compound & symmetry & system & method & remark & result \\
\hline
diamond-cubic Ge & Fd-3m, #227 & substitutional Ru (RuGe), at the measured lattice, charge -1, spin 1/2, about C3v symmetry, nucleus: Ge with 4 Ge at 2.44 to 2.45 Å, 10.16 Å from the atom with the most spin, mean of 3 alike & PBEsol on HSE06 geometries & sensitive to the k-mesh & Voronoi atomic spin population ρ 0.008 electrons \\
amorphous ternary oxide containing indium and gallium in a mole ratio of 2 to 1 & - & Ga atom (neighbours O at 1.83, 1.85 and 1.90 Å; H at 1.58 Å; nearest metal Ga at 3.01 Å; 1.58 Å from the defect) at an O vacancy holding two H (charge 0; as two H on metals; the missing O was bonded to 2 In and 2 Ga; nearest metals Ga at 2.0 Å, Ga at 2.0 Å, In at 2.6 Å, In at 2.6 Å and Ga at 3.5 Å) & HSE06 ΔSCF on r2SCAN geometries & not checked against measurements; a learned potential made the glass & core-electron binding energy shift ΔCEBE of Ga 2p from the Ga mean in the defect-free film 0.28 eV \\
AsH3 adsorbed on bare Ta(110) & - & coverage 0.81 per nm², reacted: split into As (on Ta) and 3 × H (on Ta), 3 As-H bonds opened & RPBE & the same calculation in r2SCAN+rVV10 missed its lab check & ΔE$_{ads}$, reactive, from the gas phase (exothermic < 0) -5.09 eV \\
gas-phase reaction AlCl3 + HBr → AlBrCl2 + HCl & - & - & transition-state theory with Eckart tunneling on ωB97M-V//ωB97X-D3(BJ) & this method missed its lab check on rates; overstated, as the saddle lies below the reactants & decadic logarithm of the reaction rate constant in cm³ per molecule per second at 100 °C in the high-pressure limit -12.3; decadic logarithm of the reaction rate constant in cm³ per molecule per second at 200 °C in the high-pressure limit -12.4; decadic logarithm of the reaction rate constant in cm³ per molecule per second at 300 °C in the high-pressure limit -12.5; decadic logarithm of the reaction rate constant in cm³ per molecule per second at 400 °C in the high-pressure limit -12.5 \\